clean RuAl(110) surface, surface Ru atom (bonded to 6 Al and 4 Ru, and to 2 Cl of the adsorbate; 0.2 Å above the adsorbate-free surface's top heavy atom) beside reacted SnCl4 (split into Cl2Sn (on Ru) and 2 × Cl (on Al and Ru)), coverage = 1.00/nm2 by RPBE ΔSCF on r2SCAN+rVV10 geometries (remark: its lab check passed, but had no case like this; its calibration, in a metal, may not carry over; other products may be lower) → Ru 3d5/2 core-level binding energy (CLBE, Fermi-level reference, aligned to one measured peak) 278.89 eV
α-cristobalite SiO₂(101) terminated by 4.9 non-geminal single silanol groups per nm², reaction O-Ru(EtCp)* + N2H4 → O-Ru(NHNH2)* + EtCpH (co-reactant's ligand exchange; following O-H* + Ru(EtCp)(dmpd) → O-Ru(EtCp)* + Hdmpd; the grafted Ru is bonded to one O and one OH of the surface; dmpd = 2,4-dimethylpentadienyl), 1.63 nm² supercell by transition-state theory on rev-vdW-DF2//r2SCAN+rVV10 (remark: r2SCAN+rVV10 missed its lab check on barriers; a spin crossing wasn't calculated; the products lie above the transition state; the reference surface relaxed to a lower form) → base-10 logarithm of the rate constant (s⁻¹) at 100 °C, with the adsorbed state as the initial state -6.7, base-10 logarithm of the rate constant (s⁻¹) at 200 °C, with the adsorbed state as the initial state -2.7, base-10 logarithm of the rate constant (s⁻¹) at 300 °C, with the adsorbed state as the initial state -0.1, base-10 logarithm of the rate constant (s⁻¹) at 400 °C, with the adsorbed state as the initial state 1.8
glassy InGaZnO₄, In atom (bonded to 4 O; 3.51 Å from the defect) at interstitial H (charge -1; as H on metal; nearest metals In at 1.7 Å, Ga at 1.9 Å, Ga at 2.9 Å, In at 3.4 Å and In at 3.5 Å) by LAK on r2SCAN geometries (remark: such values missed their lab check, which had only other elements; a learned potential made the glass; usually not the lowest form at this charge) → indium-115 quadrupolar coupling C_Q 253 MHz
gaseous AlHEt2, name: diethylhydridoaluminium by r2SCAN-D4//ωB97X-D3(BJ) (remark: this method's mean absolute error is over its lab check's limit) → IP_vert 8.77 eV
Al₈Mo₃ as a non-crystalline solid, quenched from the melt by DFT (PBEsol) (remark: a learned potential made the glass) → characteristic distance from Mo to its nearest Mo neighbour 2.74 Å, typical separation between each Mo atom and its closest Al atom 2.59 Å, characteristic distance from Al to its nearest Al neighbour 2.62 Å
gaseous AlCl(OSiMe3), name: chloro(trimethylsiloxo)aluminium by binary-encounter-Bethe (BEB) theory on Hartree-Fock orbitals with an ωB97M-V threshold (remark: not checked against measurements) → maximum total electron ionization cross section σ_max 18.7 Å², electron energy at which the ionization cross section peaks 72 eV
near-interface oxygen vacancy in a-Al₂O₃/a-In₃GaZn₂O₈, d = 3.2 Å from interface 2 into a-Al₂O₃, local coordination 3 × Al, EF = EV (a-In₃GaZn₂O₈), μ ref. O₂ molecule by DFT (r2SCAN) (remark: one site in one model; not checked against measurements) → formation energy (q = +1) 4.59 eV, formation energy (q = 0) 6.59 eV
interstitial oxygen in amorphous indium gallium zinc oxide (In:Ga:Zn = 1:3:2), relative to (1/2)O₂ with EF at the CB minimum, site whose relaxed q = 0 state is a peroxy group, bonds in Å: first O to Ga 1.92 and Zn 2.12, second O to Ga 1.89 and Zn 2.00 by DD-PBE0 (remark: a learned potential made the glass; not checked against measurements, and a related check on crystals missed; one site in one model) → defect formation energy, q = 0 0.92 eV, defect formation energy, q = -2 -2.22 eV
amorphous phase of In-Ga-Zn-O with 1:1:2 cation stoichiometry, O atom (bonded to 1 In, 1 Ga and 2 Zn; 3.42 Å from the defect) at an O vacancy (charge +2; the missing O was bonded to 1 In and 3 Zn; nearest metals Zn at 2.0 Å, Zn at 2.0 Å, Zn at 2.3 Å, In at 2.4 Å and In at 3.3 Å) by DFT (r2SCAN) (remark: such values missed their lab check; a learned potential made the glass; includes a lasting rearrangement of the glass) → ¹⁷O QCC (C_Q) 3.09 MHz, EFG asymmetry parameter η 0.63
the aqueous cleavage of the Ga-P bond of GaCl2(H2O)-PH2 (a cluster model of GaP) by HCl, 3 further explicit waters, etchant at 1 mol/L, its parts already together, a path on which the metal first binds the new group by ωB97M-V/C-PCM//B3LYP-D4 (remark: this method missed its lab check; in ωB97M-V/SMD it lies below a neighboring minimum, so is no barrier from that side; includes the metal's uptake of water; the metal may hold too few waters) → ΔG‡ for Ga-P bond cleavage via TS3 measured from the separated reactants at 25 °C -33.9 kJ/mol
hydroxylated monoclinic ZrO2(-111), with 4.5 bridging OH per nm², reaction O-H* + MoCl5 → O-MoCl4* + HCl at a full inhibitor layer of butylphosphonic acid (bound by BuPO3H2 + OH* → PC4H10O3* + H2O; 4.5 per nm²), less one molecule per cell,, 1.33 nm² cell by r2SCAN+rVV10 (remark: an unconfirmed saddle; the reference layer relaxed to a lower form) → Bader charge of the reacting O atom at the transition state -1.06 e, Bader charge of the reacting H atom at the transition state 0.53 e, Bader charge of the reacting Mo atom at the transition state 2.18 e, Bader charge of the reacting Cl atom at the transition state -0.52 e
α-Al2O3 in R-3c, Ge on Al's site next to interstitial H, charge -1, spin 1/2, about C3 symmetry, nucleus: H with 1 Ge at 1.48 Å and 1 Al at 1.84 Å, part of the defect, 1.48 Å from the atom with the most spin by PBEsol on HSE06 geometries → isotropic component of the ¹H hyperfine tensor 151 MHz, ¹H anisotropic hyperfine constant b (A∥ = a + 2b) 2.93 MHz, net spin within the atom's Voronoi cell 0.070 electrons
Si–O bond cleavage in Si(OH)F₂-OSiH₃ (SiO₂ cluster model) by two HF molecules in aqueous solution, extra explicit H2O: 3, etchant: 1 mol/L, preassociated, mechanism: associative by LC-ωPBE-D3(BJ)/SMD//B3LYP-D4 (remark: this method missed its lab check) → Gibbs free energy of association of the separated reactants into the reactant complex at 25 °C 30.3 kJ/mol, ΔG_TS1 relative to the sum of the isolated reactants (Si–F bond making, T = 25 °C) 39.6 kJ/mol, relative free energy ΔG of the adduct IM1 at 25 °C (separated reactants taken as zero) 19.4 kJ/mol, free energy of the second transition state (2 hydrogen transfers) with respect to the isolated reactants at 25 °C 31.9 kJ/mol, G_rel of intermediate 2 (adduct, 25 °C, reference: reactants at infinite separation) 32.9 kJ/mol, Gibbs energy of the fourth transition state relative to the separated reactants (Si-F forms and H transfer, 25 °C) 33.1 kJ/mol
bare β-Si3N4(0001), band of the N-C stretch of CH2 bonded to C and N (mixed with the rock of CH3 bonded to N; rock of CH3 bonded to C; the 2nd highest in wavenumber of 3 such; 2 modes per cell) at the reacting site after the step Hf(NEtMe)4 → Hf(NEtMe)3* + NEtMe*, 1.5 nm² cell by r2SCAN+rVV10 (remark: such values missed their lab check in r2SCAN+rVV10; the product may have lower forms) → minimum harmonic wavenumber among the band's modes 878 cm-1, max. harmonic freq. in the band 883 cm-1
dimerized Si(100)-(2×1) surface saturated with one H atom per dimer atom, reaction Si-H* + MoO2Cl2 → Si-MoO2Cl* + HCl (with one of its O inserted into a bond of the surface), surface cell area 1.18 nm² by rev-vdW-DF2//r2SCAN+rVV10 (remark: r2SCAN+rVV10 missed its lab check on barriers; a spin crossing wasn't calculated; a structure isn't fully relaxed; other bonds change too; the saddle may be that of another motion) → ΔETS (vs. separated reactants) 0.71 eV, largest step barrier relative to a minimum on the path 1.19 eV
amorphous In-Ga-Zn oxide (In:Ga:Zn = 1:1:4), In atom (with a share of the trapped electrons; neighbours O at 2.08, 2.13 and 2.14 Å; nearest metal In at 2.66 Å; 4.4 Å from the defect) at interstitial H (charge -1; as a hydroxyl; nearest metals Zn at 2.2 Å, Zn at 2.3 Å, In at 2.5 Å, Zn at 2.7 Å and Zn at 2.9 Å) by HSE06 on r2SCAN geometries (remark: such values missed their lab check, which had only other elements; a learned potential made the glass; metals trap two of the electrons, and in HSE06 such forms are almost never as stable as charge +1; includes a lasting rearrangement of the glass) → indium-115 quadrupolar coupling C_Q -433 MHz, EFG asymmetry parameter η 0.24